DFT results

DFT-r2SCAN predicts that the (010) face of ordered Ga$_{0.5}$Al$_{0.5}$As$_{0.5}$Sb$_{0.5}$ (space group Pmc2$_{1}$) (d$_{slab}$ = 21.6 Å) has an ionization potential (IP) of 4.8 eV.
DFT-r2SCAN predicts that a (100) film of AgBS2 (about 13 Å thick (on the ordered crystal's own axes), with Te for the outermost S) has an ionization potential (IP) of 5.3 eV.